Computed values

Q: What does DFT (PBEsol) give for tin at the antimony position (site 1 of 3) in Ba$_2$AgZn$_3$Sb$_4$ (No. 21) (1 out of 12)?
A: The substitution energy E$_{sub}$ is 0.1 eV.

Task: estimate the r²SCAN+rVV10 result for boron at the germanium position in GeCu$_2$O$_4$ (No. 15) (1 out of 4) (remark: doubtful: it includes the strain energy of another functional's geometry).
Answer: substitution energy E$_{sub}$ 0.5 eV

Q: What does rev-vdW-DF2 give for Bi substituting for As (8-fold site) in NbAs2 (C2/m) (1 in 24) (remark: doubtful: it includes the strain energy of another functional's geometry)?
A: The substitution energy E$_{sub}$ is 1.6 eV.

Q: What does MACE-MPA-0 (machine-learned potential) give for cobalt at the germanium position in chalcopyrite CdGeP$_2$ (No. 122) (1 out of 8)?
A: The substitution energy E$_{sub}$ is 0.3 eV.

Task: estimate the PET-OMat-S (machine-learned potential) result for germanium at the aluminum position in CoAl$_2$ (No. 123) (1 out of 16).
Answer: substitution energy E$_{sub}$ 0.6 eV

Task: estimate the r2SCAN meta-GGA result for Re substituting for Pt (next to 12 Pt) in Pt7Cu (Fm-3m) (1 in 28) (remark: doubtful).
Answer: substitution energy E$_{sub}$ -1.1 eV

Task: estimate the DFT (PBEsol) result for palladium at the silicon position in beta-cristobalite SiO$_2$ (No. 122) (1 out of 16).
Answer: substitution energy E$_{sub}$ 10.9 eV

Task: estimate the DFT-LDA result for boron at the carbon position in Si$_3$CGe$_2$ (No. 20) (1 out of 4).
Answer: substitution energy E$_{sub}$ -0.1 eV

Q: What does HSE06+D3(BJ) give for tellurium at the sulfur position (next to 2 Mo and 1 Ta) in Ta$_2$NbMoS$_8$ (No. 25) (1 out of 16)?
A: The substitution energy E$_{sub}$ is 1.0 eV.

Q: What does BEEF-vdW give for platinum at the iridium position in Ti$_2$Ir$_2$Au (No. 127) (1 out of 12) (remark: doubtful: it includes the strain energy of another functional's geometry)?
A: The substitution energy E$_{sub}$ is -0.3 eV.

Task: estimate the DFT (PBEsol) result for copper at the cobalt position in CoSn$_2$ (No. 140) (1 out of 8).
Answer: substitution energy E$_{sub}$ 0.5 eV

Task: estimate the HSE06 hybrid DFT result for zinc at the gallium position in In$_3$GaP$_2$Sb$_2$ (No. 1) (1 out of 4) (remark: doubtful: it includes the strain energy of another functional's geometry).
Answer: substitution energy E$_{sub}$ 0.5 eV

Q: What does PET-OMat-S (machine-learned potential) give for indium at the aluminum position (site 3 of 4) in ordered Ga$_{0.5}$Al$_{0.5}$P (No. 156) (1 out of 16)?
A: The substitution energy E$_{sub}$ is 0.9 eV.

Task: estimate the r2SCAN meta-GGA result for sulfur at the selenium position (site 2 of 2) in NaCrSe$_2$ (No. 160) (1 out of 14).
Answer: substitution energy E$_{sub}$ -0.3 eV

Q: What does PET-OMat-S (machine-learned potential) give for Sb substituting for Te in a sheet of Pt3TeSe5 (1 in 4)?
A: The substitution energy E$_{sub}$ is 0.4 eV.

Task: estimate the HSE06 hybrid DFT result for nitrogen at the oxygen position (6-fold site) in Sr$_6$NbO$_8$ (No. 139) (1 out of 16).
Answer: substitution energy E$_{sub}$ 2.9 eV

Q: What does DFT-LDA give for lead at the indium position in InGa$_2$N$_3$ (No. 31) (1 out of 4) (remark: doubtful: it includes the strain energy of another functional's geometry)?
A: The substitution energy E$_{sub}$ is 2.2 eV.

Q: What does DFT (PBEsol) give for carbon at the nitrogen position (next to 3 Zr) in Zr$_3$Si$_3$N$_8$ (No. 146) (1 out of 16)?
A: The substitution energy E$_{sub}$ is 4.4 eV.

Task: estimate the DFT (PBEsol) result for indium at the tin position in V$_3$Sn (No. 123) (1 out of 8).
Answer: substitution energy E$_{sub}$ 0.6 eV

Task: estimate the SCAN+rVV10 result for sulfur at the oxygen position in SrCu$_2$O$_4$ (No. 88) (1 out of 16) (remark: doubtful: it includes the strain energy of another functional's geometry).
Answer: substitution energy E$_{sub}$ 2.3 eV

Q: What does BEEF-vdW give for P substituting for S (site 2 of 2) in Cd2Zn2S3Se (Amm2) (1 in 12) (remark: doubtful: it includes the strain energy of another functional's geometry)?
A: The substitution energy E$_{sub}$ is 2.3 eV.

Task: estimate the DFT (PBEsol) result for F substituting for O in Rb2PdO2 (Immm) (1 in 14).
Answer: substitution energy E$_{sub}$ -0.4 eV

Task: estimate the vdW-DF2 result for ruthenium at the tantalum position (site 2 of 2) in Ta$_3$N$_5$ (No. 63) (1 out of 18) (remark: doubtful: it includes the strain energy of another functional's geometry).
Answer: substitution energy E$_{sub}$ 5.8 eV

Q: What does DFT (PBEsol) give for antimony at the bismuth position in YSc$_2$CBi (No. 10) (1 out of 6)?
A: The substitution energy E$_{sub}$ is -0.5 eV.

Task: estimate the r2SCAN meta-GGA result for potassium at the rubidium position in Rb$_2$ZrBr$_6$ (No. 87) (1 out of 8).
Answer: substitution energy E$_{sub}$ 0.2 eV

Q: What does r²SCAN+rVV10 give for Ti substituting for In in InGaAlN3 (P63mc) (1 in 8) (remark: doubtful)?
A: The substitution energy E$_{sub}$ is -2.7 eV.

Q: What does DFT (PBEsol) give for Fe substituting for Pd in Pt5Pd (P4/mmm) (1 in 4) (remark: doubtful)?
A: The substitution energy E$_{sub}$ is -0.5 eV.

Task: estimate the DFT (PBEsol) result for cobalt at the niobium position in NbRh (No. 123) (1 out of 16) (remark: doubtful).
Answer: substitution energy E$_{sub}$ 0.1 eV

Q: What does MACE-MPA-0 (machine-learned potential) give for platinum at the iridium position in SrLaIr$_2$Ga$_2$ (No. 164) (1 out of 8)?
A: The substitution energy E$_{sub}$ is -0.9 eV.

Q: What does r²SCAN+D3(BJ)-ATM give for lithium at the sodium position in CsNa$_2$As (No. 59) (1 out of 16)?
A: The substitution energy E$_{sub}$ is -0.2 eV.

Task: estimate the DFT (PBEsol) result for the point defect Cs_Rb in Rb2PdI6 (Fm-3m, cubic) (1/8 substitution).
Answer: substitution energy E$_{sub}$ -0.2 eV

Q: What does DFT-LDA give for As substituting for S in Zr5S2Se8 (P-1) (1 in 4) (remark: doubtful: it includes the strain energy of another functional's geometry)?
A: The substitution energy E$_{sub}$ is 2.5 eV.